We ran B3LYP on KV2O4(IO3)3 [Ima2, no. 46] (structure relaxed at the r²SCAN level) and found that its theoretical bandgap is 3.15 eV.